Crystal & System & Method & Remark & ΔVL on adsorption with respect to the adsorbate-free substrate [eV] \\
\hline
α-cristobalite SiO2(101) with 4.9 F per nm² & intact adsorbed Sn(NMe2)4, coverage 0.61 per nm² & r2SCAN on r2SCAN+rVV10 geometries & - & -1.13 \\
amorphous HfO2 with a surface fluorine density of 6.7 nm⁻² & reacted NF3 (split into NO (with O from the slab, with no bond to the surface) and 3 × F (on Hf)), adsorbate coverage of 0.84 per nm² & r2SCAN on r2SCAN+rVV10 geometries & one small patch, and a learned potential made the glass; the surface is metastable, as it has a lower form; other products may be lower & -0.43 \\
β-Si3N4(0001) with 6.0 Si-H and 6.0 NH per nm² & intact adsorbed HfCl4, adsorbate coverage of 0.67 per nm² & r2SCAN on r2SCAN+rVV10 geometries & - & 0.52 \\
hydroxylated hexagonal La2O3(0001), with 10.0 OH per nm² & intact adsorbed HfCl4, coverage 0.83 per nm² & r2SCAN on r2SCAN+rVV10 geometries & one of several forms of this termination; the surface is metastable, as it has a lower form; a bond of the surface opens & 2.07 \\
AlN(10-10), with one NH2 on each top Al and one H on each top N & reacted acetylacetone (enol) (split into C5H7O2 (with no bond to the surface) and H (on N)), coverage 1.08 per nm² & r2SCAN on r2SCAN+rVV10 geometries & other products may be lower & 0.01 \\
bare GaAs(110) & adsorbed product of the step Si2Cl6 → SiCl3* + SiCl3* (SiCl3 = trichlorosilyl), coverage 0.74 per nm² & r2SCAN on r2SCAN+rVV10 geometries & the product may have lower forms & 0.18 \\
amorphous Al2O3 with 7.2 OH per nm² & intact adsorbed Si(OEt)4, coverage 0.45 per nm² & r2SCAN on r2SCAN+rVV10 geometries & one small patch, and a learned potential made the glass; the surface is metastable, as it has a lower form & -0.61 \\
Ge(100)-(2×1), with one OH and one H on each dimer, and every OH on the same side of the row & reacted Cl2 (split into Cl (on Ge) and Cl (with no bond to the surface)), coverage 0.78 per nm² & r2SCAN on r2SCAN+rVV10 geometries & other products may be lower & 0.46 \\